According to r2SCAN, migration of the Al interstitial in sinoite (Si2N2O) (path: the lowest for long-range travel along one line, charge +3) (remark: it may have changed its form; not checked against measurements) has a migration barrier at +2% biaxial strain in the (001) plane of 0.466 eV.
At the PBEsol on HSE06 geometries level, the Hf_Ge-Hf_Ge complex in hexagonal GeO2 (charge +1, spin 1/2, about C1 symmetry, nucleus: O with 2 Hf at 2.09 to 2.13 Å, with the most spin) (remark: a lower, rearranged state exists) shows an isotropic ¹⁷O hyperfine coupling a of -23.1 MHz, an axial ¹⁷O hyperfine coupling b (A∥ = a + 2b) of -96.2 MHz, a quadrupole coupling eQVzz/h of ¹⁷O of -10.6 MHz and a net spin on the atom (in its Voronoi cell) of 0.667 electrons.
At the ωB97M-V/SMD//B3LYP-D4 level, the first transition state in the aqueous cleavage of the Zn-O bond of Zn(OH)(H2O)2-OZn(OH)(H2O)2 (a cluster model of an oxide of In, Ga, Zn or Sn, such as IGZO or ITO) by HF (3 further explicit waters, etchant at 1 mol/L, a path on which the metal first binds the new group; at this point: Zn-F forms) shows a Zn-O Wiberg bond order (bond to the leaving group) of 0.19.
At the PBEsol level, W-for-Si substitutional defect at the coincidence heterointerface between C54 TiSi2(001) and Ru(0001) (solute coverage of one atom per 0.79 nm², 1 surface cells matched to 3, twisted by 29.9°, Ru under 2% and 1.4% strain, shortest axis taken as a and longest as c) (remark: the same calculation in r2SCAN missed its lab check; an idealized interface, with no sites tried inside the Ru; the conductor would break within itself first) shows a Rice-Wang change in the work of separation per solute atom (negative if embrittling) (solute on the Ru fracture surface) of 1.16 eV.
According to PBEsol, perovskite BaZrO3 with 1 Ta for Zr and 1 N for O in 8 formula units (lowest arrangement found, stress-free, space group P4, pseudocubic axes a ≤ b ≤ c) (remark: the same calculation in PBEsol on the r2SCAN+rVV10 structure missed its lab check) has an optical permittivity along a of 5.07, an optical permittivity along b of 5.07 and an optical permittivity along c of 5.28.
According to HSE06, the Zr_Hf-Mg_Hf complex in monoclinic HfO2 (charge -1, spin 1/2, about C1 symmetry, nucleus: O with 3 Hf at 2.03 to 2.16 Å, 2.82 Å from the atom with the most spin) (remark: this charge is never the stable one) has an isotropic ¹⁷O hyperfine coupling a of -6.37 MHz, an axial ¹⁷O hyperfine coupling b (A∥ = a + 2b) of -6.45 MHz, a quadrupole coupling eQVzz/h of ¹⁷O of -1.04 MHz, a field-gradient asymmetry η of 0.57, a net spin on the atom (in its Voronoi cell) of 0.035 electrons and a net s spin on the atom (in its PAW sphere) of 0.001 electrons.
At the HSE06 on r2SCAN+rVV10 geometries level, Mg/Hf co-substituted AlN in the layered hexagonal phase, kept flat, with cation-site fractions of 16.7% and 16.7%, respectively (Al32Mg8Hf8N48 SQS supercell, one configuration, coherent with wurtzite (0001) at -2% biaxial strain) (remark: not checked against measurements) shows an energy relative to the wurtzite film of 401.0 meV per formula unit.
According to r2SCAN molecular dynamics, the recoil ejection of Ti from the surface of fluorinated anatase TiO2(001), with 4.7 terminal F per nm² (kick along the outward normal to the Ti atom, which has 5 Ti-O bonds to the surface and lies 1.67 Å below the highest atom, 1.28 nm² cell at 0 K, one trajectory after a recoil of 15.93 eV, the departing fragment being the kicked atoms with any ligands that hung on them, less any that have broken away) has a force pulling the departing fragment back (at 88.8 fs) of -0.51 eV/Å, a force pulling the departing fragment back (at 121.8 fs) of -2.02 eV/Å and a force pulling the departing fragment back (at 151.75 fs) of -5.27 eV/Å.
According to HSE06 ΔSCF on r2SCAN geometries, the H_i-V_S complex in cubic ZnS (charge +1, atom: S with 4 Zn at 2.25 to 2.37 Å, 3.8 Å from the defect) (remark: such values missed their lab check, which had only other elements) has a core-level S 2p binding-energy shift (relative to the perfect crystal) of 0.58 eV.
At the harmonic transition-state theory on optB88-vdW//rev-vdW-DF2 level, the reaction Ti(N(CH3)2)2Cl2* → Ti(N(CH3)2)2Cl* + Cl* on Si-terminated C54-TiSi2(111) precovered with 3.7 N(CH3)2 per nm² (1.36 nm² cell) (remark: the same calculation in rev-vdW-DF2 missed its lab check on clean surfaces' barriers; the saddle has no imaginary mode on a rigid slab; the surface itself rearranges; the layer rearranges into a higher form than its reference, and a lower one may exist; may be too fast, as any rise to the separated fragments isn't counted) shows a log10 of the forward rate constant in s⁻¹ (200 °C) of -9.1, a log10 of the forward rate constant in s⁻¹ (300 °C) of -5.7, a log10 of the forward rate constant in s⁻¹ (400 °C) of -3.3 and a log10 of the reaction probability per collision from the gas (300 °C, if the layer doesn't block it) of -17.6.
According to PBEsol on rescaled r2SCAN geometries, the V_Al–B complex in Al3Ni2 (No. 164) (minimum-energy Al position, B coordination: 6 Ni + 6 Al) (remark: not checked against measurements; the lowest interstitial has a host atom off its site, which may take a high barrier to reach; in the undisturbed crystal it would dissolve less, bind to vacancies more strongly and perhaps move faster) has a binding energy of interstitial B to the vacancy (positive if they attract, without zero-point energy) of 2.83 eV and a binding energy of interstitial B to the vacancy (positive if they attract, with zero-point energy from r2SCAN) of 2.83 eV.
According to rev-vdW-DF2//r2SCAN+rVV10, acetylacetone (enol) adsorbed on hydroxylated monoclinic ZrO2(-111), with 2.3 terminal OH, 2.3 bridging OH and 2.3 H2O per nm² (coverage 0.75 × 10¹⁴ cm⁻², molecular state) (remark: not checked against measurements; at best metastable, as a reacted form is lower in r2SCAN+rVV10) has an adsorption energy (negative if bound) of -1.03 eV.
At the harmonic transition-state theory on rev-vdW-DF2 level, the reaction Ru(dmpd)2* → Ru(dmpd)* + dmpd* on Ru(0001) precovered with 0.6 dmpd per nm² (1.59 nm² cell, dmpd: 2,4-dimethylpentadienyl) (remark: this method missed its lab check on clean surfaces' barriers; the path may rise further; any barrier to entering the layer is left out; only an estimate, as no saddle converged; may be too fast, as any rise to the separated fragments isn't counted) shows a log10 of the reaction probability per collision from the gas (300 °C, if the layer doesn't block it) of -2.5.
At the r2SCAN+rVV10 level, interstitial Na in galena (PbS) (Fm-3m) shows a Bader charge of the Na atom (defect charge +1) of 0.81 e.
According to HSE06, the S_O-Ge_Si complex in alpha-quartz SiO2 (No. 154) (charge -1, spin 1/2, about C1 symmetry, nucleus: Ge with 3 O at 1.81 to 1.84 Å and 1 S at 2.39 Å, part of the defect and with the most spin) (remark: a lower, rearranged state exists; the isotropic part lacks core polarization) has an isotropic ⁷³Ge hyperfine coupling a of -720 MHz and an axial ⁷³Ge hyperfine coupling b (A∥ = a + 2b) of -11.5 MHz.
According to LAK, CdPt2Ca2 (No. 71) (remark: not checked against measurements) has a ballistic conductance per area (across the (111) plane) of 0.552 ×10¹⁵ S/m² and a ballistic conductance per area (mean over all planes) of 0.510 ×10¹⁵ S/m².
At the r2SCAN with HSE06 band edges level, Re_In in InN (each chemical potential set to the energy per atom of the pure element) (remark: an unsure finite-size correction; not checked against measurements) shows a formation energy with Fermi level in mid gap of -1.90 eV and a most stable charge with Fermi level in mid gap of 4 e.
According to LAK with a full core hole on r2SCAN geometries, an O atom (neighbours Ga at 1.88 Å (which has 4 O), Zn at 1.93 Å (4 O), Zn at 2.09 Å (4 O), Zn at 2.10 Å (4 O); 1.54 Å from the defect) at an O vacancy (charge +2; the missing O was bonded to 1 Ga and 3 Zn; nearest metals Zn at 1.8 Å, Zn at 2.1 Å, Zn at 2.3 Å, Ga at 2.5 Å and Zn at 3.2 Å) in amorphous Ga-Zn oxide (Ga:Zn = 1:5) (1 eV broadening, energy scale calibrated to ZnO's measured peak) (remark: not checked against measurements; a learned potential made the glass) has a peak cross-section of the O K-edge absorption (1st of 2 peaks) of 1.06 Mb and a peak cross-section of the O K-edge absorption (2nd of 2 peaks) of 0.49 Mb.
At the TASK on r2SCAN geometries level, Zn2SnO4 (P4122) with Ta on 12.5% of the Sn sites (1.5×10²¹ cm⁻³) (periodic array of neutral dopants, at the undoped r2SCAN lattice, no spin-orbit coupling) (remark: not checked against measurements) shows a calculated band gap of the undoped host of 2.892 eV.
According to PBEsol, Sc in the Σ17 (410)[001] symmetrical tilt grain boundary of fcc Cu (with 1.26 solute atoms per square nanometre) (remark: the same calculation in r2SCAN missed its lab check) has a segregation energy from its most stable site in bulk Cu (negative if bound) (most stable site) of -1.49 eV.
At the TASK on r2SCAN+rVV10 geometries level, γ-InSe (R3m) with Ge on 3.12% of the In sites (5.3×10²⁰ cm⁻³) (bulk layered crystal, periodic array of neutral dopants, site beside 3 Se and 1 In (in its layer's upper half, along z), at the undoped r2SCAN+rVV10 lattice, site symmetry 3m, no spin-orbit coupling) (remark: not checked against measurements; another form is close in energy, and other methods may prefer it; the conduction band edge is ill-defined) shows a shift on doping of the lowest level into which the conduction band edge splits (majority spin) of -0.564 eV, a spectral weight of the lowest level into which the conduction band edge splits (majority spin) of 35 %, a shift on doping of the second-lowest level into which the conduction band edge splits (majority spin) of 0.179 eV and a spectral weight of the second-lowest level into which the conduction band edge splits (majority spin) of 62 %.
At the r2SCAN+rVV10 level, one Kr atom on free-standing monolayer h-BN with a triangular 16-atom hole (ten B and six N) whose 12 rim atoms are replaced by O (at the physisorption energy minimum on the upper face of the relaxed, face-asymmetric defect) shows a net spin moment of 0.00 μB.
At the LC-ωPBE-D3(BJ)/SMD//B3LYP-D4 level, the reaction of HF with Ge(OH)3–OGe(OH)3 (model compound for GeO2) that cleaves the Ge–O linkage in aqueous solution (plus 6 explicit H2O, etchant conc. 1 M, proceeding associatively) (remark: this method missed its lab check; the change with temperature is unreliable) shows a log10 of the Eyring rate per bond in s⁻¹ (80 °C, 1 mol/L of etchant) of 7.3.
At the HSE06 level, Pt on Si's site with added H near the interface of SiO2 on Si0.75Ge0.25(001) strained to Si (in the Si0.75Ge0.25, 3.4 Å away from interface 1) (remark: one site in one model) shows a net spin moment (charge state -2) of 1 μB and a largest Hirshfeld spin of one atom, on Pt (charge state -2) of 0.24 μB.
According to HSE06, B on Si's site near the interface of pseudomorphic Si0.75Ge0.25 on Si(001) (in the Si0.75Ge0.25, 3.4 Å away from interface 1) (remark: one site in one model; shallow levels aren't counted) has a stable charge across the gap of Si0.75Ge0.25 of -1 e.
At the HISS level, P_O in cassiterite (SnO2) (μ_tot(q = +4) = 1 μB, μ_tot(q = +3) = 0 μB) (remark: it has rearranged away from the named sites; one charge is never the lowest (negative U); the same atoms are lower as another defect; an unsure charge correction) shows a mass-weighted displacement ΔQ between the charge states (+4/+3) of 2.01 amu^½ Å and a largest displacement of an atom between the charge states (+4/+3) of 0.12 Å.
According to PBEsol, the band of the bend of SH bonded to Ge (the lower in wavenumber of 2 such; one mode per cell) at the reacting site before the step S-H* + SiMe3(NMe2) → S-SiMe3* + HNMe2 on Ge(100)-(2×1), with one SH and one H on each dimer, and every SH on the same side of the row (1.3 nm² cell) has a harmonic wavenumber of 663 cm-1.
According to r2SCAN+rVV10, a gain peak (mostly the O-H stretch of OH bonded to Si) in the infrared difference spectrum (after less before, reacting groups only, field normal to the surface, 20 cm-1 line width) of the step O-H* + MoO2Cl2 → O-MoO2Cl* + HCl on OH/H-terminated Si(100)-(2×1) (one of each per dimer, all OH on the same side of the dimer row) (lateral cell size 1.2 nm²) (remark: not checked against measurements; the product may have lower forms) has an infrared intensity gained (per cell, as that of one line of the same height) of 1.0 km/mol.
At the HSE06 (relaxed in HSE06) level, Cl on O's site in amorphous In-Ga-Zn oxide (In:Ga:Zn = 1:1:2) (mean over sites) (remark: a learned potential made the glass; not checked against measurements; some of its traps are shallow in r2SCAN, and may ionise in a larger cell) shows a transition level below conduction band (+1/-1) of -0.88 eV.
According to r2SCAN on HSE06 geometries, Os_Ti in tetragonal TiSrO3 (No. 140) (charge 0, spin 1, about C1 symmetry, nucleus: O with 1 Ti at 1.93 Å, 1 Os at 2.00 Å and 4 Sr at 2.72 to 2.81 Å, 2.0 Å from the atom with the most spin) (remark: some of the distortion may be the host's own) has a quadrupole coupling eQVzz/h of ¹⁷O of -3.86 MHz and a net spin on the atom (in its Voronoi cell) of 0.056 electrons.
At the DD-RSH-CAM level, Si on O's site in alpha-Al2O3 (R-3c) shows a relaxation energy (hole capture at charge +3) of 1.96 eV, a mean phonon energy (hole capture at charge +3) of 74 meV, a lower bound on the Huang Rhys factor (hole capture at charge +3) of 26.5, a classical barrier to nonradiative capture (hole capture at charge +3) of 1.64 eV and an emission peak if radiative (hole capture at charge +3) of 3.58 eV.
At the B3LYP-D4/C-PCM with no outer waters level, aqueous [Hf(C5H7O2)2(H2O)4]²⁺ (square antiprismatic, singlet, ligand bound by 4 carbonyl O; ligand, in any protonation state: acetylacetonate) shows a shortest bond length from Hf to the ligand's carbonyl O of 2.127 Å, a longest bond length from Hf to the ligand's carbonyl O of 2.140 Å, a shortest bond length from Hf to water of 2.285 Å and a longest bond length from Hf to water of 2.329 Å.